monoclinic BaCaSb4 (Pm), Mössbauer hyperfine parameters of 121Sb | r2SCAN+rVV10 | site-averaged isomer shift δIS (rel. to InSb): -1.14 mm/s
Ba5Mg2Sb5F (Cmcm), 121Sb Mössbauer spectrum | r2SCAN+rVV10 | site-averaged isomer shift δIS (rel. to InSb): 0.97 mm/s